Compound & Space group & Functional & Cell volume per atom [Å3/atom] \\
\hline
SiGe7 & P-4m2 & HSE & 22.5 \\